We ran r²SCAN+rVV10 on LiI (space group P63mc) and found that its density is 3.46 g/cm³, its energy above competing phases is -937 meV/atom and its cohesive energy is 2.90 eV/atom. In experiments on LiI (Fm-3m), the density is 4.1 g/cm³ and the cohesive energy is 536.62 kJ/mol, or 2.7808 eV per atom (298 K).

When In2TaS2 (space group R-3m, No. 166) is calculated with vdW-DF-cx, the density is 7.30 g/cm³ and the states at Fermi level is 0.549 per eV per atom.

When palladium(II) chloride (space group Pnnm, No. 58) is calculated with PBE, the density is 3.04 g/cm³, the energy above competing phases is 26 meV/atom and the cohesive energy is 2.70 eV/atom. In the lab, PdCl2 (phase not stated) shows a density of 4 g/cm³ (291 K) and a cohesive energy of 2.83 eV per atom (heats of formation).

We ran PBEsol on LiPt3Cd2 (space group P4/mmm, No. 123) and found that its density is 14.82 g/cm³ and its states at Fermi level is 0.296 per eV per atom.

When TiSn6F16 (space group C2/c, No. 15) is calculated with r²SCAN+rVV10, the density is 4.81 g/cm³, the energy above competing phases is -14 meV/atom and the cohesive energy is 4.47 eV/atom.

We ran r2SCAN on Li2Al5H (space group I4mm, No. 107) and found that its density is 2.11 g/cm³, its cohesive energy is 3.02 eV/atom and its states at Fermi level is 0.245 per eV per atom.

We ran r²SCAN+rVV10 on Ga3Sb2As (space group Cmc21, No. 36) and found that its density is 5.53 g/cm³ and its cohesive energy is 3.20 eV/atom.

We ran r²SCAN+rVV10 on AgMgVO4 (space group Pnma, No. 62) and found that its density is 4.96 g/cm³, its energy above competing phases is 8 meV/atom and its cohesive energy is 5.30 eV/atom.